## Hf$_2$Pt$_3$Zn (P4mm)
r²SCAN results
ΔH$_f$: -1.05 eV per atom